First-principles data

crystal & space group & case & functional & remark & highest zone-center phonon [cm-1] \\
\hline
AgGeSeS₂ & C2/m, no. 12 & - & rVV10 & without LO-TO splitting & 369 \\
TiNbAu & P4/nmm, no. 129 & pressure: 8 GPa & SevenNet-l3i5 (machine-learned potential) & without LO-TO splitting & 226 \\
MgAg₂SiSe₄ & I4̄2m, no. 121 & -1.5% uniaxial deformation along [001] & DFT-PBEsol & without LO-TO splitting & 400 \\
Mg₂CdHg₄S₇ & R3m, no. 160 & (0001) biaxial strain, ε = +1.5% & DFT-PBEsol & without LO-TO splitting & 363 \\